Computed values

an O vacancy with added 2 H near the interface of amorphous HfO2 on amorphous InGaZn4O7, 1.8 Å into the amorphous InGaZn4O7 from interface 1 by HISS (remark: one site in one model; a metastable level in HSE06; the glass itself may hold the carrier; the same calculation in HSE06 missed its lab check) → (+1/0) charge transition level above the VBM of amorphous InGaZn4O7 3.23 eV
interstitial H near the a-Al2O3/a-InGaZn4O7 interface, on the a-InGaZn4O7 side, 3.9 Å from interface 2, bonds: 1 O at charge +1, 1 In and 1 Zn at charge -1 by HISS (remark: one site in one model; one charge is only metastable; the glass itself may hold the carrier; includes a wider rearrangement of the stack; its depth differs with its charge; the same calculation in HSE06 missed its lab check) → (+1/-1) charge transition level above the VBM of amorphous InGaZn4O7 3.48 eV